Computed values

- gaseous RhCp(CO)(N2), name: carbonyl(cyclopentadienyl)(dinitrogen)rhodium: binary-encounter-Bethe (BEB) theory on Hartree-Fock orbitals with an ωB97M-V threshold (remark: not checked against measurements; Hartree-Fock's electronic state may differ from DFT's) total electron-impact ionization cross section at 50 eV 19.2 Å², total electron-impact ionization cross section at 70 eV 20.8 Å², total electron-impact ionization cross section at 100 eV 20.7 Å², total electron-impact ionization cross section at 200 eV 17.1 Å², total electron-impact ionization cross section at 500 eV 10.4 Å², total electron-impact ionization cross section at 1000 eV 6.37 Å²
- gas-phase reaction Mg(MeCp)2 → Mg(MeCp) + MeCp: CCSD(T)//PBE0-D3(BJ) (remark: not checked against measurements) ΔH_diss(298 K) of the bond 333.4 kJ/mol
- 2H-WSe2, Cu interstitial: r²SCAN+rVV10 Bader charge of the Cu atom in charge state +1 0.43 e, Bader charge of the Cu atom in charge state 0 0.43 e
- amorphous In-Ga-Zn oxide (In:Ga:Zn = 2:1:3), O atom (bonded to 2 In and 2 Zn; 3.02 Å from the defect) at an O vacancy holding one H (charge +1; as H on metal; the missing O was bonded to 2 In and 2 Zn; nearest metals In at 1.9 Å, Zn at 1.9 Å, In at 2.4 Å, Zn at 2.4 Å and Zn at 3.7 Å): r2SCAN (remark: such values missed their lab check; a learned potential made the glass) C_Q(¹⁷O) -2.46 MHz, electric-field-gradient (EFG) asymmetry η 0.71